Simulation summary

With r²SCAN, we obtain for tetragonal BaSr2SiO5 (I4/mcm) a density of 5.22 g cm⁻³, an energy above the convex hull of competing phases of 5 meV atom⁻¹ and an E_coh of 5.94 eV atom⁻¹.
With r2SCAN+rVV10, we obtain for tetragonal Hf2CuSb3 (P-4m2) a density of 10.15 g cm⁻³, an energy above the convex hull of competing phases of 51 meV atom⁻¹, an E_coh of 4.73 eV atom⁻¹ and a total density of states (TDOS) at EF of 0.50 per eV per atom.
Calculations on orthorhombic Re2RuOs2 (Ama2) with r²SCAN yield a density of 20.04 g cm⁻³, an energy above the convex hull of competing phases of 8 meV atom⁻¹, an E_coh of 7.61 eV atom⁻¹ and a total density of states (TDOS) at EF of 0.68 per eV per atom.
Calculations on orthorhombic LaNiSi2 (Cmcm) with r²SCAN yield a density of 5.85 g cm⁻³, an energy above the convex hull of competing phases of -25 meV atom⁻¹, an E_coh of 5.31 eV atom⁻¹ and a total density of states (TDOS) at EF of 0.41 per eV per atom.
Calculations on BaMo3P3 (P63/m) with GGA-PBE yield a density of 5.68 g cm⁻³, an energy above the convex hull of competing phases of 148 meV atom⁻¹, an E_coh of 5.03 eV atom⁻¹ and a total density of states (TDOS) at EF of 0.74 per eV per atom.
With r²SCAN, we obtain for trigonal K2NaTlV2O6F2 (P-3m1) a density of 3.92 g cm⁻³ and an E_coh of 4.83 eV atom⁻¹.
With r²SCAN, we obtain for monoclinic Hg2AsCl2 (C2/m) a density of 6.97 g cm⁻³, an energy above the convex hull of competing phases of -1 meV atom⁻¹ and an E_coh of 1.85 eV atom⁻¹.
Measurements on YF3 (Pnma) find a density of 5.069 g/cm³ (orthorhombic YF3 type, X-ray density, X-ray diffraction) and a cohesive energy of 6.14 eV per atom (heats of formation). With r²SCAN, we obtain for β-YF3 a density of 5.06 g cm⁻³, an energy above the convex hull of competing phases of -1051 meV atom⁻¹ and an E_coh of 6.18 eV atom⁻¹.
Calculations on triclinic MgPdCl4 (P-1) with r²SCAN yield a density of 3.39 g cm⁻³, an energy above the convex hull of competing phases of 117 meV atom⁻¹ and an E_coh of 3.13 eV atom⁻¹.
With rev-vdW-DF2, we obtain for Na2PbZn3Cl12 (P-31m) a density of 3.44 g cm⁻³.
With r²SCAN, we obtain for cubic MgZr (Pm-3m) a density of 4.40 g cm⁻³ and a total density of states (TDOS) at EF of 0.485 per eV per atom.
When LiInSe2 (Pna21) is measured, the density is 4.47 g/cm³ (orthorhombic). With r²SCAN, we obtain for orthorhombic LiInSe2 a density of 4.39 g cm⁻³, an energy above the convex hull of competing phases of -72 meV atom⁻¹ and an E_coh of 3.31 eV atom⁻¹.